Calculated properties

We ran B3LYP-D4/C-PCM with no outer waters on the [Cr(C$_2$H$_3$O$_2$)(OH)(H$_2$O)$_4$]⁺ cation in water (octahedral, quartet, ligand bound by 1 carboxyl O; ligand, in any protonation state: acetate) and found that its bond length from Cr to the ligand's carboxyl O is 1.949 Å, its bond length from Cr to hydroxide is 1.866 Å, its shortest bond length from Cr to water is 2.015 Å and its longest bond length from Cr to water is 2.096 Å.
When C$_{\mathrm{N}}$-Vac$_{\mathrm{N}}$ in β-trisilicon tetranitride (No. 176) (on the N site with 3 Si neighbours at a mean 1.74 Å and the N site with 3 Si neighbours at a mean 1.74 Å, net spin 0 μB at charge -2 and 1 μB at charge -3) is calculated with HISS (remark: the pair isn't bound at some charges; such values missed their lab check), the vertical photoionization energy (electron release from charge -3) is 1.36 eV and the vertical emission energy if radiative (hole capture at charge -3) is 5.27 eV.
We ran PBEsol ΔSCF on r2SCAN+rVV10 geometries on a surface Zn atom (bonded to 3 O, and to F of the adsorbate; 1.2 Å below the adsorbate-free surface's top heavy atom) beside reacted NF3 (split into NO (with O from the slab, on O) and 3 × F (on Zn)) on hydroxylated (0001) surface of wurtzite ZnO with 5.6 bridging OH groups per nm² (coverage 0.92 per nm²) (remark: its lab check passed, but had no case like this; the slab has an unscreened polarization field; the slab's own field lowers the top's lines by roughly 0.2 eV against the substrate's; other products may be lower) and found that its core-level Zn 2p3/2 binding-energy shift (relative to the substrate's own line) is 0.11 eV.
When Be$_{\mathrm{Si}}$-P$_{\mathrm{Si}}$ in 4H-carborundum (4H polytype, charge 0, spin 1/2, on the hexagonal site of Si and the quasi-cubic site of Si, about C1 symmetry, nucleus: P with 4 C at 1.78 to 1.84 Å, part of the defect, 4.51 Å from the atom with the most spin) is calculated with DD-PBE0 on HSE06 geometries (remark: the isotropic part lacks core polarization), the isotropic ³¹P hyperfine coupling a is 0.23 MHz and the axial ³¹P hyperfine coupling b (A∥ = a + 2b) is 1.06 MHz.
We ran PBEsol with spin–orbit coupling + Landauer transport on S at the Σ3 (111)[1-10] symmetric tilt grain boundary in bcc W (interstitial, 5.75 solute atoms per nm²) (remark: the same calculation in r2SCAN missed its lab check on pure metals' clean boundaries; the solute changed the boundary's structure; the functionals differ widely on the added resistance; may not be converged) and found that its specific resistance added to the clean boundary's is 0.49 fΩ m², its specific resistance is 1.94 fΩ m², its mean electron reflection probability is 60.6 % and its Landauer conductance per area is 0.3130 ×10¹⁵ S/m².
We ran HISS on a regular Ge-Ge bond with added H near the interface of nitrided GeO2 on Ge(001) (1.1 Å into the Ge from interface 2) (remark: one site in one model; the passivant doesn't stay bonded at the defect; not checked against measurements) and found that its binding energy (positive if bound) relative to a free H atom (Fermi level at the VBM of Ge) is 2.64 eV and its binding energy (positive if bound) relative to a free H atom (Fermi level at mid-gap of Ge) is 2.17 eV.
We ran DFT (LDA) on polar Pca2₁ HfO$_2$ containing Y on 6.25% of cation sites together with compensating O-site vacancies on 1.56% of O sites (clamped to the polar phase's (111) plane at +1% biaxial strain, in its own lowest orientation, one quasi-random Hf30Y2O63 cell) (remark: not checked against measurements) and found that its shortest edge of the pseudocubic cell is 5.014 Å, its middle edge of the pseudocubic cell is 5.047 Å and its longest edge of the pseudocubic cell is 5.211 Å.
When the surface reaction Hf(NH)Br$_4$(ads) → Hf(HBr)NBr$_3$(ads) on HfN(100) with Hf/N termination is calculated with RPBE//rev-vdW-DF2 (remark: no saddle was found on the path), the energy of the proposed path's top above the adsorbed reactant is 2.23 eV.
When adsorbed AlH$_3$(N(CH$_3$)$_3$) on Mo(110) bearing 14.3 preadsorbed Al per nm² (1.12 nm² cell) is calculated with r2SCAN+rVV10//rev-vdW-DF2 (remark: the same calculation in rev-vdW-DF2 missed its lab check on clean surfaces), the adsorption energy (negative if bound) is -2.14 eV.
When ZrO$_2$:(Ba,Mo) in the polar Pca2₁ phase, on 3.12% and 3.12% of cation sites respectively (stress-free, one quasi-random Zr30BaMoO64 cell) is calculated with r2SCAN+rVV10 (remark: not checked against measurements), the lattice constant a is 5.297 Å, the lattice constant b is 5.085 Å and the lattice constant c is 5.111 Å.
We ran r2SCAN+rVV10 on the etch step (*O)SiF3 + F2(g) → *OF + SiF4(g) (F2 breaking the last Si-O back bond; once the site has reacted with 1 HF) on α-quartz SiO2(0001) with 9.7 geminal silanols per nm² (1.44 nm² cell) and found that its calculated gap of the thin slab with its surface states (before the step) is 6.26 eV and its calculated gap of the thin slab with its surface states (after the step, with any gaseous product gone) is 4.05 eV.
When an ordered monolayer of the sulfonic acid C12H26O3S (R-SO3H → RSO3* + ½ H2, R = dodecyl) on clean platinum (111) surface (3.75 molecules per nm², 1 per cell) is calculated with BEEF-vdW on rev-vdW-DF2 geometries (remark: not checked against measurements), the reaction energy per molecule (from the uncoated surface and the gas, negative if favourable) is -0.88 eV and the work function of the uncoated surface is 5.92 eV.